First-principles data

According to HISS, Y3AlN [Pm-3m] has an average volume per atom of 21.5 A^3/atom.

At the DFT-PBEsol level, CrN [P6_3mc] shows a frequency of the lowest Γ-point optical mode (negative values denote imaginary frequencies) of -43.80 cm⁻¹.

At the DFT-PBEsol level, Li2MgI4 [Cmmm] shows a frequency of the lowest Γ-point optical mode (negative values denote imaginary frequencies) of 52.05 cm⁻¹, a ⟨ε_∞⟩ of 4.307 and a polarization-averaged long-wavelength refractive index of 2.075.

According to DFT-PBEsol, SnGe [Pmma] (at 6 GPa) has a N(E) within ~0.2 eV of E_F of 0.067 states/eV per atom.

According to DFT-PBEsol, Sc2RuNi [P4/mmm] (at 5 GPa) has a frequency of the lowest Γ-point optical mode (negative values denote imaginary frequencies) of 151.6 cm⁻¹.

At the hybrid DFT (HSE06) level, SrCuSn2Si [I4mm] (on the lattice of SrPtSn2Si) (remark: without LO-TO splitting) shows a highest optical phonon frequency at Γ of 312 cm⁻¹.

At the r2SCAN+SOC level, ZrCuInAl [Pmmm] shows an average volume per atom of 17.8 A^3/atom.

According to DFT-PBEsol, Ta2NbPd [P4/mmm] has a K_0 of 214 GPa.

According to DFT-PBEsol, Na3Ag3SbAs [R3m] has a shear sound speed (polycrystalline) of 1.582 km s⁻¹ and an elastic-constant Debye temperature T_D of 183.3 K.

At the hybrid DFT (HSE06) level, SrAlZn2Ga [Imm2] shows a N(E) within ~0.2 eV of E_F of 0.298 states/eV per atom.

At the r2SCAN+SOC level, Ir2ZnSi [P4/mmm] (remark: doubtful) shows a mean Fermi speed of 6.064 10⁵ m/s.

At the HSE12s+SOC level, Sc6N3S2O [C2/m] shows a calculated bandgap of 0.00 eV.

At the rVV10 level, InGa5Se6 [Cm] shows an effective mass of electrons of 0.13 m_0.

According to hybrid DFT (HSE06), TiNi2 [Cmcm] (+2% uniaxial strain along [010], other dimensions held) (remark: without LO-TO splitting) has a highest optical phonon frequency at Γ of 285 cm⁻¹.

At the DFT-PBEsol level, FePd5 [P-62m] shows an elastic-constant Debye temperature T_D of 327.5 K.

According to r2SCAN+D3(BJ)-ATM+SOC, Al2Ru [Pmmm] has a N(E) within ~0.2 eV of E_F of 0.176 states/eV per atom.